According to r²SCAN, P substituting for B in AlB2-type NbB2 (P6/mmm) (1 in 16) has a lattice constant a of 3.130 Å, a lattice constant c of 3.377 Å, a mean distance from the doped site to its 3 nearest neighbours of 1.926 Å and a change in volume per atom of 3.469 %.